DFT results

* SiC (space group F-43m, #216), W on Si's site at the Si core of the 90° Shockley partial, Burgers vector 1/6⟨112⟩, line along ⟨110⟩, glide plane (111), core structure: glide set, with the double-period reconstruction, one defect per 12.3 Å of line: HSE06 on r²SCAN geometries (remark: the same calculation in r2SCAN missed its lab check in Si) defect–dislocation interaction energy, attraction counted as positive, Fermi energy 0.64 eV above the valence band edge 0.65 eV, defect–dislocation interaction energy, attraction counted as positive, Fermi energy 2.23 eV above the valence band edge 1.25 eV